DFT results

crystal & symmetry & case & method & remark & result \\
\hline
monoclinic Nb3B4 & C2/m & point defect Ta_Nb (7-fold site), on 1 of 15 sublattice sites & GGA-PBEsol & - & average DOS within approximately ±0.4 eV of the Fermi level 0.295 states/eV per atom \\
monoclinic Li3OsO4 & C2/m & (010) facet, thickness t = 5.8 Å & r²SCAN & not the ground state & electron affinity 4.17 eV \\
monoclinic FeNiSe4 & P2_1/c & (001) facet, thickness t = 11.5 Å & GGA-PBEsol & - & mean nearest-neighbor separation 2.328 Å; slab thickness d between the centres of the outermost atoms 10.18 Å; minimum nearest-neighbour distance 2.232 Å \\
Y5ZrSb6 & C2/m & - & r²SCAN & - & average DOS within approximately ±0.4 eV of the Fermi level 0.260 states/eV per atom \\
hexagonal Ta4ZnGaC2 & P-6m2 & (11-20) facet, thickness t = 7.7 Å & HISS+SOC & doubtful: it includes the strain energy of another functional's geometry & surface energy per unit area 2.93 J/m^2 \\
trigonal HfZr2MoN4 & P3m1 & point defect C_N (next to 3 Hf and 3 Mo), on 1 of 16 sublattice sites & r2SCAN+SOC & - & average DOS within approximately ±0.4 eV of the Fermi level 0.475 states/eV per atom \\
orthorhombic Sc5Bi & Cmmm & (100) facet, thickness t = 4.5 Å & r²SCAN & - & mean nearest-neighbor separation 3.077 Å; slab thickness d between the centres of the outermost atoms 2.574 Å; minimum nearest-neighbour distance 3.033 Å \\
ZrIrSn & P-62c & Au substituting for Ir (10-fold site), 1 in 12 & r2SCAN+rVV10 & - & average DOS within approximately ±0.4 eV of the Fermi level 0.303 states/eV per atom \\
tetragonal Ca2Rh & I4/mcm & (101) facet, thickness t = 11.5 Å & r²SCAN & - & WF 2.92 eV \\
monoclinic Mo2SSeTe2 & Cm & 2D sheet, 1 ML & rVV10 & doubtful & electron affinity 4.07 eV \\
Y2PtTe & - & (11-20) film, about 10 Å thick (on the ordered crystal's own axes), with Pd for the outermost Pt & HSE & - & WF 3.35 eV \\
tetragonal Ta3MoW2Al2 & I4mm & - & r²SCAN & - & V/N 16.5 Å3/atom \\
rhombohedral RhPdO2 & R-3m & (10-10) facet, thickness t = 4.4 Å & GGA-PBEsol & - & average DOS within approximately ±0.2 eV of the Fermi level 0.711 states/eV per atom \\
trigonal SnGe2SSe2 & P3m1 & - & r²SCAN & - & formation energy -0.24 eV per atom \\
orthorhombic La2Ir3AgSb4 & C222 & point defect As_Sb (site 3 of 3), on 1 of 12 sublattice sites & HSE & doubtful: it includes the strain energy of another functional's geometry & ΔE_sub -0.02 eV \\
Y3PtAuAgIn3 & P3 & neutral Ag-on-In antisite, 27-atom cell & r2SCAN+SOC & doubtful & average DOS within approximately ±0.4 eV of the Fermi level 0.439 states/eV per atom \\
triclinic Rb4CuSi2O7 & P-1 & - & WC & - & highest spin magnetic moment among all atomic sites 0.493 Bohr magnetons \\
monoclinic AuAlS2 & P2/c & (110) facet, thickness t = 9.4 Å & optPBE-vdW & - & computed Eg^dir 1.414 eV \\
tetragonal Cd2GeSe4 & I-42m & (101) facet, thickness t = 10.5 Å & r²SCAN & - & IP 6.07 eV \\
YbIn3 & Pm-3m & - & r2SCAN+SOC & - & average DOS within approximately ±0.2 eV of the Fermi level 1.118 states/eV per atom; average band velocity magnitude at EF 2.969 10⁵ m/s \\
monoclinic In2GaP2As & Pm & neutral point defect V_P (site 2 of 4), supercell size: 24 atoms & r²SCAN & - & computed largest spacing between adjacent energy levels near the Fermi level 0.272 eV; computed E_LUMO − E_HOMO 0.000 eV \\
orthorhombic Ti2MoCo3Si3 & Amm2 & - & GGA-PBEsol & - & V/N 12.5 Å3/atom \\
BaMnFeP2 & - & (100) film, about 8 Å thick & GGA-PBEsol & - & a-axis length 3.791 Å; lattice constant b 12.14 Å; mean nearest-neighbor separation 2.398 Å; thickness d from the bottommost to the topmost atom 6.040 Å \\
rhombohedral Bi3Se4 & R-3m & 2D sheet, 1 ML & r2SCAN+rVV10 & - & average DOS within approximately ±0.2 eV of the Fermi level 0.332 states/eV per atom \\